Computed values

BeNa2F4 (P21/c)
functional: DFT-r2SCAN
hydrostatic pressure coefficient of the energy gap: 108 meV/GPa
theoretical band-gap deformation potential dE_g/d ln V: -4.46 eV
theoretical change in the smallest direct energy gap per unit volumetric strain: -4.46 eV
K: 41.4 GPa

MnNiCa3O6 (R-3c)
functional: r2SCAN+U
hydrostatic pressure coefficient of the energy gap: 14.6 meV/GPa
theoretical band-gap deformation potential dE_g/d ln V: -1.94 eV
theoretical change in the smallest direct energy gap per unit volumetric strain: -2.14 eV
slope of ln(magnetic moment) vs. ln(volume): 0.27
K: 133 GPa